Simulation summary

[r²SCAN+rVV10] β-Si3N4(10-10) with 4.5 NH2 and 4.5 NH per nm², after adsorbing 3.0 HF per nm², 1.32 nm² cell (remark: from a provisional projection): mean H-N ICOHP (added H bonded to 1 N) = -9.04 eV, mean H-N bond order ICOBI (added H bonded to 1 N) = 0.88